Calculated properties

bismuth tantalate (Cmmm, orthorhombic) / DFT-r2SCAN / mass density: 8.846 g/cm^3 / average nearest-neighbor distance: 2.042 angstrom / cell length a: 7.199 angstrom / unit-cell parameter b: 7.319 angstrom / lattice parameter c: 3.234 angstrom / average nearest-neighbor distance at the 6-coordinate Ta site: 2.017 angstrom [expt.: BiTaO4 (phase not stated): density = 9.149 g/cm³ (from XRD lattice parameters)]
hafnium niobium titanium oxide (Hf₂NbTiO₈) (P4̄2m, tetragonal) / DFT-PBEsol (remark: doubtful: the cells may be in different spin or electronic states, so their differences needn't come from the stated change) / mass density: 8.281 g/cm^3 / average nearest-neighbor distance: 1.959 angstrom
NbCu intermetallic (R3̄m, rhombohedral) / DFT-PBEsol / mass density: 8.758 g/cm^3 / average nearest-neighbor distance: 2.715 angstrom / cell length a: 2.715 angstrom / lattice parameter c: 13.94 angstrom / average nearest-neighbor distance at the 12-coordinate Nb site: 2.759 angstrom
gadolinium iron antimonide (GdFe₂Sb₂) (I4/mmm, tetragonal) / DFT-PBE / mass density: 8.055 g/cm^3 / average nearest-neighbor distance: 2.754 angstrom / cell length a: 3.922 angstrom / lattice parameter c: 13.74 angstrom / average nearest-neighbor distance at the 8-coordinate Gd site: 3.242 angstrom
FeCoPt (I4mm) / DFT-PBE / mass density: 13.19 g/cm^3 / average nearest-neighbor distance: 2.524 angstrom / cell length a: 2.736 angstrom / average nearest-neighbor distance at the 12-coordinate Pt site: 2.698 angstrom
ordered Ge₀.₂₅Si₀.₇₅O₂ (Cmmm, orthorhombic) / DFT-PBEsol / mass density: 4.790 g/cm^3 / average nearest-neighbor distance: 1.781 angstrom
cobalt monoboride (Cmcm, orthorhombic) / DFT-PBEsol / mass density: 7.636 g/cm^3 / average nearest-neighbor distance: 1.947 angstrom / cell length a: 2.814 angstrom / unit-cell parameter b: 7.142 angstrom / lattice parameter c: 3.018 angstrom / average nearest-neighbor distance at the 7-coordinate Co site: 2.093 angstrom [expt.: CoB (Pnma): density = 7.25 g/cm³ (single crystal, 291 K, specific gravity)]
ordered GeS₀.₅Se₀.₅ (Amm2, orthorhombic) / rev-vdW-DF2 / mass density: 4.925 g/cm^3 / average nearest-neighbor distance: 2.457 angstrom / cell length a: 3.965 angstrom / unit-cell parameter b: 3.950 angstrom / lattice parameter c: 11.03 angstrom / average nearest-neighbor distance at the 5-coordinate Ge site: 2.731 angstrom
half-Heusler NbCoSb (F-43m), +2.4% biaxial strain in the (001) plane / DFT-PBEsol / mass density: 8.595 g/cm^3 / average nearest-neighbor distance: 2.581 angstrom / minimum first-shell distance around Co: 2.581 angstrom / maximum first-shell bond length around cobalt: 2.581 angstrom / strain along the (001) plane normal: -1.767 % [expt.: unstrained NbCoSb (half-Heusler, F-43m): density = 8.853 g/cm³ (polycrystal, from lattice constant, hot pressed at 1000 C, X-ray density)]
triiron silicide (Pm3̄m, cubic) / DFT-PBEsol / mass density: 7.415 g/cm^3 / average nearest-neighbor distance: 2.493 angstrom / cell length a: 3.525 angstrom / average nearest-neighbor distance at the 12-coordinate Fe site: 2.493 angstrom [expt.: Fe3Si (Fm-3m): density = 7.191 g/cm³ (single crystal, 293 K)]
cobalt cadmium zinc oxide (CoCdZn₄O₆) (R3, rhombohedral) / DFT (LDA) / mass density: 6.109 g/cm^3 / average nearest-neighbor distance: 1.954 angstrom / cell length a: 5.622 angstrom / lattice parameter c: 15.76 angstrom / average nearest-neighbor distance at the 4-coordinate Co site: 1.918 angstrom
bismuth aluminum oxide (BiAlO₃) (R32, rhombohedral) / DFT-PBEsol / mass density: 7.760 g/cm^3 / average nearest-neighbor distance: 2.017 angstrom / cell length a: 5.483 angstrom / lattice parameter c: 14.00 angstrom / average nearest-neighbor distance at the 6-coordinate Bi site: 2.399 angstrom [expt.: BiAlO3 (perovskite, R3c): density = 8.201 g/cm³ (from unit-cell volume)]
titanium vanadium sulfide (TiVS₄) (P3̄m1, trigonal) / PBE+D3(BJ) / mass density: 3.706 g/cm^3 / average nearest-neighbor distance: 2.374 angstrom / cell length a: 3.261 angstrom / lattice parameter c: 11.05 angstrom / average nearest-neighbor distance at the 6-coordinate V site: 2.360 angstrom
PbGeSi₄N₈ (R3m, rhombohedral) / DFT-PBE / mass density: 6.029 g/cm^3 / average nearest-neighbor distance: 1.894 angstrom / cell length a: 5.744 angstrom / lattice parameter c: 14.58 angstrom / average nearest-neighbor distance at the 6-coordinate Pb site: 2.163 angstrom
ordered ZnS₀.₅Se₀.₅ (P4̄m2, tetragonal) / DFT-r2SCAN / mass density: 4.760 g/cm^3 / average nearest-neighbor distance: 2.373 angstrom / cell length a: 3.905 angstrom / lattice parameter c: 5.531 angstrom / min. NN distance for Zn: 2.353 angstrom
FeCo₂Pt₂ intermetallic (I4/mmm, tetragonal) / DFT-PBE / mass density: 14.28 g/cm^3 / average nearest-neighbor distance: 2.512 angstrom / cell length a: 2.806 angstrom / lattice parameter c: 16.66 angstrom / average nearest-neighbor distance at the 12-coordinate Pt site: 2.766 angstrom